Simulation summary

When Mn3Fe3SbP2 (space group P-6) is calculated with revTPSS (remark: doubtful: it includes the strain energy of another functional's geometry), the energy of mixing from MnFeP and MnFeSb in the P-62m structure is -24.95 meV/atom.
We ran PBE+D3(BJ) on monoclinic HfZrS<sub>4</sub> (space group C2/m) (remark: doubtful) and found that its mean electron mass is 0.58 m_e.
We ran HSE06+D4 on a (11-20)-oriented rhombohedral Hg<sub>4</sub>ZnS<sub>5</sub> surface (space group R3m) (film 4.2 angstroms in thickness) and found that its theoretical band gap is 2.26 eV.
We ran PBE on rhombohedral LaY (space group R3m) and found that its density of states within about 0.2 eV of the Fermi level is 1.567 states/eV per atom.